Simulation summary

Formula  Symmetry  Case  Theory  Result
YVIr₂Al  I-4m2  -  HSE06 hybrid DFT  V/N 18 Å³/atom
AgBGeO4  I-4  -  DFT (PBEsol)  modulus of rigidity (Hill average) 38.65 GPa; Hill Young's modulus E_H 105.0 GPa; second-order elastic constant C11 190.8 GPa; second-order elastic constant C12 83.95 GPa; second-order elastic constant C13 103.7 GPa
PtCu₃  P6₃/mmc  -  PET-OMAD-S (machine-learned potential)  θ_D from the mean sound velocity 282.4 K
2H-WTe₂  -  uniaxial strain ε = +1% along [0001]  rev-vdW-DF2  calculated direct gap E_g,dir 1.022 eV